First-principles data

In2 S1 Se1 [Pmn2<sub>1</sub>], (100) slab, 6.0 Å slab | PBEsol+D3 (remark: doubtful: it includes the strain energy of another functional's geometry) | surface energy: 0.84 J/m²
Al2 In1 N3 [P3m1], (11-20) slab, 6.5 Å slab | PET-MAD-S 1.6 (machine-learned potential) | surface energy: 1.76 J/m²
Mg1 O1, (110) slab, 4.5 Å slab | DFT (PBEsol) (remark: doubtful: it includes the strain energy of another functional's geometry) | surface energy: 2.67 J/m² [lab value: Mg1 O1 (Fm-3m): mean surface energy = 1 J/m² (298 K)]
Al1 In3 N6 Sc2 [C2/m], (010) slab, 14.3 Å slab | DFT-LDA | surface energy: 2.12 J/m²
HfSiO4 [I41/amd], (110) surface, 4.6 Å film | PET-OMat-S (machine-learned potential) | surface energy: 1.21 J/m²
Cu2 Ni1 Sn1 [Cmcm], (001) slab, 6.5 Å slab | MACE-MPA-0 (machine-learned potential) | surface energy: 0.95 J/m²
MgTe [P63mc], (10-10) surface, 12.0 Å film | vdW-DF-cx (remark: doubtful: it includes the strain energy of another functional's geometry) | surface energy: 0.54 J/m²
B2 CoAl [Pm-3m], (110) slab, 12.0 Å slab | r2SCAN meta-GGA (remark: doubtful: it includes the strain energy of another functional's geometry) | surface energy: 2.44 J/m²
B20 RuGe, (001) slab, 12.0 Å slab | DFT (PBE) | surface energy: 1.61 J/m²
Bi1 Sn1 [I-4m2], (100) slab, 12.4 Å slab | DFT-LDA | surface energy: 0.38 J/m²
C2 Nb1 Ta1 [R-3m], (10-10) slab, 4.6 Å slab | DFT (PBE) | surface energy: 3.39 J/m²
As1 Ga1 In1 Sb1 [P3m1], (11-20) slab, 8.7 Å slab | DFT (PBEsol) (remark: doubtful: it includes the strain energy of another functional's geometry) | surface energy: 0.49 J/m²